## CuSr₂O₂ClBr (I4mm), K substitutional on Sr (KSr) (site 1 of 2), 1 in every 10 substituted
PET-OMAD-S (machine-learned potential) results
substitution energy: 3.06 eV

## SrSn2Te3 (Pmc21)
M06-SX results
theoretical widest gap near the Fermi level: 1.030 eV
theoretical gap between filled and empty levels: 1.030 eV

## SrMoF6 (Fm-3m), (001) surface, 13.0 Å film
PBEsol results
magnetic moment: 0.25 μB per atom

## TiNaK₂OF₅ (I4mm), neutral antisite Na on the K sublattice (NaK), 30 atoms per supercell
PBEsol results
theoretical widest gap near the Fermi level: 4.028 eV
theoretical gap between filled and empty levels: 4.028 eV

## NbTaTi₂C₄ (Pmmm)
r2SCAN results
density of states within about 0.4 eV of the Fermi level: 0.263 states/eV per atom

## V₂InAlO₈ (C2/m)
LDA+U results
volume: 11.8 Å³ per atom

## ZrNb3Al2C2 (P3m1), (11-20) surface, 6.3 Å film
HSE06 results
remark: doubtful: it includes the strain energy of another functional's geometry
surface energy: 2.57 J/m²

## Ag₃ScCa₂ (P4/mmm), In substitutional on Ag (InAg) (14-fold site), 1 in every 12 substituted
MS-PBEl results
remark: doubtful: it includes the strain energy of another functional's geometry
substitution energy: -0.21 eV

## Zn₅Zr₄Ca (P4/mmm), (101) face, thickness t = 9.9 Å
PBEsol results
theoretical band gap: 0.00 eV

## RuBa₃N₃ (P6₃/m), (0001) face, thickness t = 10.9 Å
r2SCAN results
surface energy: 0.54 J/m²

## La3Rh2In3 (P-1), neutral Rh vacancy, 32-atom cell
r2SCAN results
mean outward shift of the defect site's first shell of neighbours: -0.027 Å
largest shift of a host atom: 0.154 Å

## RhCs₂Br₅ (P4/mmm)
PBEsol results
lattice constant a: 7.490 Å
lattice constant c: 5.096 Å
density: 4.463 g/cm³
mean distance to the nearest neighbour: 2.785 Å
mean distance from Rh to its 6 nearest neighbours: 2.499 Å

## AlGaMgS₃Se (Cm)
HSE06 results
onset of strong absorption (10 per μm): 4.361 eV
reflectance at 589 nm: 15.41 %
refractive index at 589 nm: 2.292
extinction coefficient at 589 nm: 0.000
refractive index at 193 nm: 2.784
extinction coefficient at 193 nm: 1.264

## BaCu2O2 (I41/amd), B substituting for Cu, 1 in 12
LDA results
remark: doubtful: it includes the strain energy of another functional's geometry
substitution energy: -0.77 eV

## In₂MgAs₂, (101̄0) slab, ca. 10 Å thick, in the ordered crystal's own setting, outermost In sites occupied by Al
PBEsol results
work function: 4.72 eV

## anti-ThCr2Si2-type BiLa₂O₂, vanadium substitutional on La, 1 in every 10 substituted
mBEEF results
density of states within about 0.4 eV of the Fermi level: 0.202 states/eV per atom
spin polarisation near the Fermi level: 19.01 %
net spin moment of the cell: 2.06 μB
largest spin moment on one atom: 1.922 μB